bare Ti(0001), surface Ti atom (bonded to H and 9 Ti; 0.1 Å below the adsorbate-free surface's top heavy atom; one of 2 alike) beside reacted SiMe3(NMe2) (split into C5H14NSi (on Ti) and H (on Ti)), coverage 0.84 per nm² by r2SCAN ΔSCF on r2SCAN+rVV10 geometries (remark: its lab check passed, but had no case like this; other products may be lower) => core-level Ti 2p3/2 binding energy (from the Fermi level, calibrated to one measured line) 453.65 eV, core-level Ti 2p3/2 binding-energy shift (relative to the substrate's own line) -0.08 eV, initial-state part of the Ti 2p3/2 shift (relative to the substrate's own line) 0.06 eV, final-state (screening) part of the Ti 2p3/2 shift (relative to the substrate's own line) -0.14 eV
hydroxylated anatase TiO2(001), with 4.7 terminal OH per nm², surface Ti atom (bonded to 6 O; 1.5 Å below the adsorbate-free surface's top heavy atom) beside intact adsorbed trisilylamine, coverage 0.78 per nm² by PBEsol ΔSCF on r2SCAN+rVV10 geometries (remark: its lab check passed, but had no case like this; the real surface's full reconstruction is left out; its calibration, in a metal, may not carry over; less sure, as electrons probably drifted into a level that the hole pulls down; less sure for a transition metal in a compound) => core-level Ti 2p3/2 binding energy (from the vacuum level of the adsorbate-free surface, calibrated to one measured line) 462.86 eV
monoclinic ZrO2(010) between TiN(001) electrodes with 5.5 more O per nm², Ti atom (bonded to 1 O at 1.83 Å, 4 N at 1.95 to 2.23 Å and 1 F at 2.36 Å; bonded to the added F; in the electrode's outer plane) at F on N's site (in the electrode's outer plane) in a stack by r2SCAN ΔSCF (remark: atoms' shifts narrowly missed their lab check; one small model of the interface) => core-level Ti 2p3/2 binding energy (from the Fermi level, calibrated to one measured line) 455.72 eV, core-level Ti 2p binding-energy shift (relative to the mean line inside the electrode without the defect) 0.68 eV
clean (100)-oriented TiN surface, surface Ti atom (bonded to 5 N, and to C of the adsorbate; 0.1 Å below the adsorbate-free surface's top heavy atom; one of 2 alike) beside intact adsorbed BMe3, adsorbate coverage of 0.86 per nm² by RPBE ΔSCF on r2SCAN+rVV10 geometries (remark: its lab check passed, but had no case like this; its calibration, in a metal, may not carry over) => core-level Ti 2p3/2 binding energy (from the Fermi level, calibrated to one measured line) 454.79 eV
non-crystalline HfO₂ confined between the (001) faces of two TiN electrodes, Ti atom (bonded to 1 H at 1.77 Å and 6 N at 2.11 to 2.17 Å; bonded to the added H; 2.1 Å into the electrode from the electrode's outer plane) at interstitial H (3.2 Å into the electrode from the electrode's outer plane) in a stack by r2SCAN ΔSCF (remark: atoms' shifts narrowly missed their lab check; one small model of the interface; the stack has a lower, rebuilt form) => core-level Ti 2p3/2 binding energy (from the Fermi level, calibrated to one measured line) 454.99 eV, core-level Ti 2p binding-energy shift (relative to the mean line inside the electrode without the defect) -0.19 eV
bare C54-TiSi2(001), surface Ti atom (bonded to 8 Si, and to Cl of the adsorbate; 0.1 Å above the adsorbate-free surface's top heavy atom; one of 2 alike) beside intact adsorbed MoOCl4, coverage 0.64 per nm² by r2SCAN ΔSCF on r2SCAN+rVV10 geometries (remark: its lab check passed, but had no case like this; the thin slab distorts; the surface is metastable, as it has a lower form; partly dissociated, with a bond stretched by over 18%; its calibration, in a metal, may not carry over; at best metastable, as a reacted form is lower; may include a change of magnetic state) => core-level Ti 2p3/2 binding energy (from the Fermi level, calibrated to one measured line) 453.74 eV